{"compound": "GaAl3N3As", "space_group": "Cm", "system": "at 2 GPa", "method": "PBEsol", "computed band gap [eV]": 0.0}
{"compound": "ceria (CeO2)", "space_group": "Fm-3m, cubic", "system": "[001]–[110] shear strain: +3%", "method": "TASK", "computed band gap [eV]": 2.4, "experiment": "unstrained CeO2 (Fm-3m): band gap = 3.2 eV (bulk)"}